crystal & system & theory & remark & outward kinetic energy left to the GaBrO once it has escaped (estimated after a recoil of 16.91 eV) [eV] \\
\hline
rearranged form of amorphous InGaZnO4 with OH, then modified (OH replaced by Br: 5.2 per nm²) & recoil ejection of GaBr from the surface, kick along the outward normal to the group GaBr as a whole with ligands that it shared with its neighbours, which has 4 Ga-O and 1 Br-In bonds to the surface and whose Ga lies 2.33 Å below the highest atom, 1.16 nm² cell at 0 K & r2SCAN molecular dynamics & not checked against measurements; a learned potential made the glass & 0.47 \\